Computed values

tetragonal intermetallic CrPt4 (space group I4/m) was studied in SevenNet-l3i5 (machine-learned potential) (remark: not the ground state), where its modulus of rigidity (Hill average) equals 61.61 GPa, its Hill Young's modulus E_H equals 168.2 GPa, its elastic constant C11 equals 281.9 GPa, its elastic constant C12 equals 162.3 GPa, its elastic constant C13 equals 183.9 GPa and its elastic constant C33 equals 249.8 GPa.

Within PET-OMat-S (machine-learned potential), rhombohedral NaGeCl3 (space group R3c) is found to have a modulus of rigidity (Hill average) of 3.11 GPa, a Hill Young's modulus E_H of 7.16 GPa, an elastic constant C11 of 8.15 GPa, an elastic constant C12 of 2.85 GPa, an elastic constant C13 of 0.68 GPa and an elastic constant C33 of 6.75 GPa.